First-principles data

## Na2Mn2As2O7(AsO4) in C2, element: Na
r²SCAN+U results
calculated electronic band gap of the fully Na-deintercalated structure: 0.00 eV

## NaMnB2O5 in C2/c, element: Na
r²SCAN+U results
calculated electronic band gap of the fully Na-deintercalated structure: 2.26 eV